Calculated properties

compound, symmetry, system, functional, remark, result
CoGa5O9, C2/m, -, r2SCAN meta-GGA, -, magnetic moment per atom 0.0 μB/atom
monoclinic Ba2SnO3, P21/c, -, r2SCAN meta-GGA, -, mass per unit volume 5.79 g cm⁻³; E_hull (compound itself excluded from the hull) 38 meV per atom; E_coh 5.03 eV per atom
SrAl2O4, P21, (100) surface, r²SCAN+rVV10, from the mean of two faces 1.4 eV apart; about 0.6 eV more on a face of like energy, VBM depth below vacuum (semi-local functional) 6.58 eV; χ (semilocal DFT) 1.68 eV
tetragonal CsMgAs, P4/nmm, -, HSE06 hybrid DFT, -, calculated VBM–CBM gap 1.9 eV
(100)-oriented triclinic Er3As5O12 surface, P1, -, r2SCAN meta-GGA, may be polar, surface formation energy 0.7 J/m2
hexagonal V16N17, P-6m2, -, r2SCAN meta-GGA, -, shear modulus of elasticity 262 GPa; E-modulus 629 GPa
monoclinic CsZnPH4Br4, P21/c, -, r2SCAN meta-GGA, -, bulk elastic modulus 12 GPa
Na8SrZnW2N8, P1, (2-10) surface, r2SCAN meta-GGA, may be polar, surface formation energy 0.5 J/m2
orthorhombic Pd15Se2, Cmmm, -, r2SCAN meta-GGA, -, E_f -0.1 eV per atom
(101)-oriented orthorhombic YOsIr surface, Imma, -, r2SCAN meta-GGA, -, workfunction 2.9 eV
(010)-oriented monoclinic Ga6SnO10F2 surface, Cm, -, band alignment in G0W0 (on r²SCAN's bands), -, "IP (G0W0) 9.07 eV; E_vac − E_CBM (G0W0, most stable face) 4.46 eV"
Fe7O9F3, R3, -, r²SCAN+U, -, bulk elastic modulus 144 GPa
orthorhombic AcPdTl, Pnma, -, r2SCAN meta-GGA, -, mass per unit volume 11.25 g cm⁻³; E_coh 3.93 eV per atom; DOS at the Fermi level 0.467 per eV per atom
cubic perovskite cesium calcium fluoride, Pm-3m, -, EOM-CCSD, -, F-centre mean absorption energy ⟨E_abs⟩ (EOM-CCSD) 4.05 eV; lowest F-center absorption energy (EOM-CCSD) 3.74 eV; F-centre absorption band splitting by equation-of-motion CCSD 0.92 eV
Zn(NH2)F, P212121, -, HSE06 hybrid DFT, -, cell volume per atom 12 Å³/atom
trigonal Sr2Ti6N9, P-31m, He interstitial, r2SCAN meta-GGA, -, M_tot(host cell + one He atom) − M_tot(host cell) 0.00 Bohr magnetons
hexagonal Hf3CoCu3Si2, P-62m, -, r²SCAN+rVV10, -, E_f -0.5 eV per atom
1T-zirconium disulfide, -, -, r²SCAN+rVV10, -, cell volume per atom 23 Å³/atom
YRu2Al2B, P4/mmm, -, r2SCAN meta-GGA, -, E_f -0.7 eV per atom
monoclinic Rb2Hf5TaN9, Cm, -, r2SCAN meta-GGA, -, mass per unit volume 8.84 g cm⁻³; E_hull (compound itself excluded from the hull) 6 meV per atom
tetragonal K5SbH3I, P4mm, -, r²SCAN+rVV10, -, calculated direct band gap 1.96 eV
KBa3BiTe2, Cc, neutral Te vacancy, r2SCAN meta-GGA, -, M_tot(with vacancy) − M_tot(pristine) 0.00 Bohr magnetons
Pd4AuHg3, P4/mmm, (001) surface, r2SCAN meta-GGA, -, surface formation energy 1.2 J/m2
(010)-oriented orthorhombic Ba2CaAs4 surface, Fdd2, -, r2SCAN meta-GGA, "on (010), N next to Ba and Ca, H to As", "adsorption energy ΔE_ads of NH3 dissociated into neighboring fragments, calculated with r2SCAN -0.47 eV"